Ga8P2As3Sb3 (P3m1) was studied in r²SCAN+rVV10, where its calculated energy separation between the highest filled and lowest empty states equals 0.000 eV.

Substitutional N on the O site (N_{O}) (site 2 of 4) in monoclinic lithium barium phosphate (site fraction 1/24) was studied in DD-RSH-CAM, where its calculated energy separation between the highest filled and lowest empty states equals 5.452 eV, its net spin magnetisation per cell equals 1 μB and its largest local magnetic moment (spin contribution) equals 0.578 μB.

Within DFT-PBEsol, substitutional Pb on the Cu site (Pb_{Cu}) in monoclinic ordered CuInS₁.₅Te₀.₅ (C2) (site fraction 1/8) is found to have a calculated energy separation between the highest filled and lowest empty states of 0.000 eV.

Within DFT-PBEsol, substitutional Ga on the Pb site (Ga_{Pb}) in orthorhombic BaPbHf₂O₆ (Amm2) (site fraction 1/4) is found to have a calculated energy separation between the highest filled and lowest empty states of 0.631 eV.

Within DD-RSH-CAM, substitutional Fe on the Ag site (Fe_{Ag}) in orthorhombic AgNCO (Cmcm) (site fraction 1/8) is found to have a calculated energy separation between the highest filled and lowest empty states of 1.189 eV, a net spin magnetisation per cell of 3 μB and a largest local magnetic moment (spin contribution) of 3.233 μB.

Substitutional Bi on the Te site (Bi_{Te}) in rhombohedral InSbTe₂ (R-3m) (x_Bi = 7.14%) was studied in DFT-PBEsol, where its calculated energy separation between the highest filled and lowest empty states equals 0.000 eV.

Within DFT-r2SCAN, W substituting for Si in ilmenite-type ZnSiO3 (R-3) (1 in 8) (remark: doubtful: the run may have ended in a false, metastable or unconverged electronic or spin state) is found to have a calculated energy separation between the highest filled and lowest empty states of 0.000 eV.

A neutral In vacancy (next to 4 P) in In2NP (Pmm2) (24-atom cell) was studied in PBE0 (remark: doubtful), where its calculated energy separation between the highest filled and lowest empty states equals 0.000 eV, its net spin magnetisation per cell equals 0.000 μB and its largest local magnetic moment (spin contribution) equals 0.000 μB.

monoclinic In₁₂Ga₃Si₂N₁₃ (C2) (two widely spaced dopants) was studied in DFT (LDA), where its calculated energy separation between the highest filled and lowest empty states equals 0.000 eV.

A neutral Al-on-As antisite (site 2 of 4) in In4Al3As4Sb3 (Cm) (42-atom cell) was studied in r²SCAN+D3(BJ) (remark: doubtful: the moment doesn't fit the electron count, so bands are partly filled on this k-mesh), where its calculated energy separation between the highest filled and lowest empty states equals 0.000 eV.

Within DFT-HSE06, tetragonal Li₂VGeO₅ (P4/nmm) is found to have a calculated energy separation between the highest filled and lowest empty states of 3.501 eV and a largest local magnetic moment (spin contribution) of 0.776 μB.

Within DFT-PBEsol, an isolated sheet of ordered Hf₀.₆Zr₀.₄S₁.₆Te₀.₄ is found to have a calculated energy separation between the highest filled and lowest empty states of 0.000 eV.

Substitutional Cl on the O site (Cl_{O}) (next to 1 Co, 1 Cu and 2 Ni) in orthorhombic CuCoNiO₄ (Imma) (site fraction 1/16) was studied in DFT-r2SCAN, where its calculated energy separation between the highest filled and lowest empty states equals 0.000 eV.

Substitutional Ge on the Al site (Ge_{Al}) in hexagonal In₂AlN₃ (P6₃mc) (site fraction 1/8) was studied in vdW-DF2, where its calculated energy separation between the highest filled and lowest empty states equals 0.000 eV.

Within AM05, substitutional Pb on the Al site (Pb_{Al}) in rhombohedral ordered Ga₀.₅Al₀.₅O (R-3m) (x_Pb = 25%) is found to have a calculated energy separation between the highest filled and lowest empty states of 0.000 eV.

Within PBEsol+D3, substitutional Si on the Ga site (Si_{Ga}) (next to 1 In and 3 Se) in trigonal In₄Ga₂TeSe₅ (P3m1) (site fraction 1/6) (remark: doubtful: the moment doesn't fit the electron count, so bands are partly filled on this k-mesh) is found to have a calculated energy separation between the highest filled and lowest empty states of 0.000 eV.

Within r²SCAN+SOC, substitutional As on the S site (As_{S}) (site 3 of 3) in trigonal ZrPtS₃Te (P3m1) (x_As = 3.7%) is found to have a calculated energy separation between the highest filled and lowest empty states of 0.000 eV.

Within DSH, a neutral N-on-Br antisite in Li5NBr2 (Immm) (40-atom cell) is found to have a calculated energy separation between the highest filled and lowest empty states of 3.240 eV, a net spin magnetisation per cell of 2 μB and a largest local magnetic moment (spin contribution) of 0.603 μB.

Within DFT-PBEsol, a neutral Tl self-interstitial (Tlᵢ) in monoclinic Li₂ThTl₂S₄ (C2/m) (periodic cell with 36 atoms) is found to have a calculated energy separation between the highest filled and lowest empty states of 0.000 eV.

Within DFT-HSE06, substitutional In on the Zn site (In_{Zn}) (site 1 of 5) in trigonal HgZn₅S₃Te₃ (P3m1) (site fraction 1/15) (remark: doubtful: the moment doesn't fit the electron count, so bands are partly filled on this k-mesh) is found to have a calculated energy separation between the highest filled and lowest empty states of 0.000 eV, a net spin magnetisation per cell of 0.501 μB and a largest local magnetic moment (spin contribution) of 0.248 μB.

Within DFT-HSE06, Ge substituting for Al (site 2 of 4) in InGa3Al4P8 (R3m) (1 in 12) is found to have a calculated energy separation between the highest filled and lowest empty states of 0.000 eV.

RaCdSbF (P4/nmm) was studied in r²SCAN+rVV10+SOC, where its calculated energy separation between the highest filled and lowest empty states equals 0.130 eV.

Substitutional Pb on the In site (Pb_{In}) (site 2 of 7) in trigonal ordered In₀.₈₇₅Ga₀.₁₂₅Se₀.₇₅S₀.₂₅ (P3m1) (site fraction 1/21) was studied in HSE06+D3(BJ), where its calculated energy separation between the highest filled and lowest empty states equals 0.389 eV, its net spin magnetisation per cell equals 1 μB and its largest local magnetic moment (spin contribution) equals 0.124 μB.

Within GAM, Sn substituting for P (site 3 of 5) in In4Al4P7As (P2) (1 in 14) is found to have a calculated energy separation between the highest filled and lowest empty states of 0.000 eV.

A neutral Co-on-As antisite defect (Co_{As}) in orthorhombic CoAsO₄ (Pnc2) (periodic cell with 48 atoms) was studied in DD-PBE0, where its calculated energy separation between the highest filled and lowest empty states equals 1.103 eV, its net spin magnetisation per cell equals 2 μB and its largest local magnetic moment (spin contribution) equals 0.422 μB.

Substitutional Ti on the Sc site (Ti_{Sc}) in trigonal RbScGeBr₆ (P312) (site fraction 1/6) was studied in DD-RSH-CAM, where its calculated energy separation between the highest filled and lowest empty states equals 4.604 eV, its net spin magnetisation per cell equals 1 μB and its largest local magnetic moment (spin contribution) equals 0.924 μB.

Sb substituting for Pb in PbSn2S3 (P-3m1) (1 in 4) was studied in DFT-r2SCAN, where its calculated energy separation between the highest filled and lowest empty states equals 0.000 eV.

Substitutional Ag on the Cu site (Ag_{Cu}) in monoclinic Pt₂CuS₄ (P2/m) (x_Ag = 16.7%) was studied in DFT-PBEsol, where its calculated energy separation between the highest filled and lowest empty states equals 0.078 eV.

orthorhombic ordered InP₀.₁₂₅As₀.₃₇₅Sb₀.₅ (Pmm2) was studied in DFT (LDA), where its calculated energy separation between the highest filled and lowest empty states equals 0.000 eV.

Substitutional Pb on the In site (Pb_{In}) (site 2 of 2) in trigonal InGa₂N₂As (P3m1) (site fraction 1/8) was studied in DFT-PBEsol, where its calculated energy separation between the highest filled and lowest empty states equals 0.000 eV.

hexagonal Cs₂AgAuTe₂ (P-6m2) was studied in DFT (LDA), where its calculated energy separation between the highest filled and lowest empty states equals 0.000 eV.

monoclinic Pb₄Sn₃S₇ (C2) was studied in AM05, where its calculated energy separation between the highest filled and lowest empty states equals 0.000 eV.